Calculated properties

Q: What does PBEsol give for TiAlO₃ (titanium aluminum oxide) (R-3) (+1% biaxial strain parallel to (0001))?
A: The volume is 10 Å³/atom.

Task: estimate the HSE06 result for InGaAl₄P₆ (indium gallium aluminum phosphide) (P3m1) (-2% biaxial strain parallel to (0001)).
Answer: computed smallest direct gap 2.523 eV

Task: estimate the r2SCAN+SOC result for Ga₂AlBP₄ (R3m).
Answer: computed band gap 1.1 eV

Task: estimate the optB86b-vdW result for HgGaAlTe₃Se (P1) (remark: doubtful: it includes the strain energy of another functional's geometry).
Answer: energy of formation -0.4 eV/atom